Computed values

When C on Si's site next to Ti on Si's site in beta-Si3N4 (P63/m) (charge +1, C1 symmetry, local vibrational mode: the 2nd highest of 2) is calculated with r2SCAN, the isotope shift of the harmonic wavenumber (¹³C in place of ¹²C at the defect's C) is -30.2 cm-1.
We ran r2SCAN on the H_i–F_i pair in baddeleyite-type hafnium oxide (charge 0, C1 symmetry, local vibrational mode: the 2nd highest of 2, a bend or wag of H across its bond to O) and found that its isotope shift of the harmonic wavenumber (¹⁸O in place of ¹⁶O at an O 0.97 Å from the defect's H) is -5.1 cm-1.
When the H_i–C_i pair in diamond cubic silicon (#227) (charge 0, C1 symmetry, local vibrational mode: the 4th highest of 7) is calculated with r2SCAN, the isotope shift of the harmonic wavenumber (¹³C in place of ¹²C at the defect's C) is -22.4 cm-1 and the isotope shift of the harmonic wavenumber (³⁰Si in place of ²⁸Si at a Si 1.83 Å from the defect's C) is -3.8 cm-1.
We ran r2SCAN on the C_i–P_C pair in 4H-silicon carbide (4H polytype, charge -1, C1 symmetry, local vibrational mode: the highest of 2, an asymmetric C-C-Si stretch) and found that its isotope shift of the harmonic wavenumber (¹³C in place of ¹²C at the defect's C) is -34.6 cm-1 and its isotope shift of the harmonic wavenumber (¹³C in place of ¹²C at a C 1.47 Å from the defect's C) is -13.3 cm-1.
When B on Si's site next to F on O's site in alpha-quartz SiO2 (P3221) (charge 0, C1 symmetry, local vibrational mode: the 4th highest of 5, mainly a stretch of Si-F, in a phonon gap) is calculated with r2SCAN (remark: its lab check passed, but had no case like this), the isotope shift of the harmonic wavenumber (³⁰Si in place of ²⁸Si at a Si 1.58 Å from the defect's F) is -13.6 cm-1.
We ran r2SCAN on the S_N–Fe_Ga pair in alpha-gallium nitride (charge +1, C3v symmetry, local vibrational mode: the 2nd highest of 2, 2-fold degenerate, in a phonon gap) (remark: its lab check passed, but had no case like this) and found that its isotope shift of the harmonic wavenumber (³⁴S in place of ³²S at the defect's S) is -8.9 cm-1.
We ran r2SCAN on the point defect C_i in alpha-alumina (charge 0, C1 symmetry, local vibrational mode: the 2nd highest of 2, an asymmetric Al-C-Al stretch) (remark: its lab check passed, but had no case like this) and found that its isotope shift of the harmonic wavenumber (¹³C in place of ¹²C at the defect's C) is -26.2 cm-1.
When Al on Zr's site next to C on O's site in monoclinic ZrO2 (P21/c) (charge +3, at a 3-fold site of O, C1 symmetry, local vibrational mode: the 3rd highest of 3) is calculated with r2SCAN (remark: its lab check passed, but had no case like this; may lie within the host's longitudinal optical band), the isotope shift of the harmonic wavenumber (¹³C in place of ¹²C at the defect's C) is -6.6 cm-1.
When the point defect O_i in IGZO (InGaZnO4) (#10) (Ga and Zn ordered in rows, charge +1, C1 but nearly Cs symmetry, local vibrational mode: the only one, mainly a stretch of O-O) is calculated with r2SCAN (remark: its lab check passed, but had no case like this; a nearby empty level may soften the modes too much), the isotope shift of the harmonic wavenumber (¹⁸O in place of ¹⁶O at the defect's O) is -29.6 cm-1 and the isotope shift of the harmonic wavenumber (¹⁸O in place of ¹⁶O at an O 1.34 Å from the defect's O) is -29.2 cm-1.
We ran r2SCAN on the Si_In–N_O pair in c-indium oxide (charge 0, C1 symmetry, local vibrational mode: the highest of 7 found about its light atoms, shared by the defect's Si and N) (remark: its lab check passed, but had no case like this; the structure may be metastable in r2SCAN) and found that its isotope shift of the harmonic wavenumber (¹⁵N in place of ¹⁴N at the defect's N) is -22.5 cm-1 and its isotope shift of the harmonic wavenumber (³⁰Si in place of ²⁸Si at the defect's Si) is -5.7 cm-1.